DFT results

CuRbTe(100) slab (No. 129), 9.4 Å thick film | PBEsol | IP: 2.92 eV
InGaSSe (P63mc), sheet, 2 layers | RPBE+D3 (remark: doubtful) | IP: 5.69 eV
gallite (GaCuS2), (110) slab, 7.6 Å thick film | PBE | IP: 5.36 eV
La3SiI5(010) slab (No. 2), 8.7 Å thick film | PBEsol | IP: 3.94 eV